DFT results

MACE-MPA-0 (machine-learned potential) gives a neutral Si vacancy (site 3 of 4) in Si3C2Ge (Pmm2) (24-atom cell, from the pure elements) a defect formation energy of 0.74 eV.
DFT (LDA) predicts that an Al_Ni (q = 0) center (12-fold site) in Al5 Ni2 (P6₃/mmc, hexagonal) (28-atom supercell, Ni-rich conditions) (remark: doubtful: it includes the strain energy of another functional's geometry) has a defect formation energy of 2.53 eV.
PET-MAD-S 1.6 (machine-learned potential) gives a neutral Te-on-W antisite (next to 3 Se and 3 Te) in W2Se3Te (P3m1) (24-atom cell, from the pure elements) (remark: doubtful: it includes the strain energy of another functional's geometry) a defect formation energy of 4.31 eV.
DFT-PBEsol gives a Cu_Al (q = 0) center (site 2 of 4) in Al7 Cu1 (C2/m, monoclinic) (32-atom supercell, Al-rich conditions) a defect formation energy of 0.05 eV.
DFT-PBE predicts that a v_Ti (q = 0) center (site 3 of 3) in a sheet of P2 Te4 Ti3 Zr1 (20-atom cell, μ_i = μ_i(pure element)) (remark: doubtful: it includes the strain energy of another functional's geometry) has a defect formation energy of 3.45 eV.
DFT-r2SCAN predicts that a neutral Nb-on-Li antisite in ferroelectric LiNbO3 (R3c) (40-atom cell, from the pure elements) has a defect formation energy of 2.82 eV.
SevenNet-0 (machine-learned potential) predicts that a v_O (q = 0) center (3-fold site) in polar orthorhombic ZrO₂ (24-atom supercell, O-rich conditions) has a defect formation energy of 6.15 eV.
PBE+D3(BJ) predicts that an Al_Ag (q = 0) center in Ag3 Al1 (Pm3̄m, cubic) (32-atom supercell, Al-rich conditions) (remark: doubtful: it includes the strain energy of another functional's geometry) has a defect formation energy of 0.00 eV.